Simulation summary

NaRuO2 [C2/m] was studied in r2SCAN, where its density ρ equals 6.02 g/cc, its energy above the convex hull of competing phases equals 62 meV/atom, its cohesive energy equals 4.57 eV per atom and its electronic DOS g(E_F) equals 0.11 per eV per atom.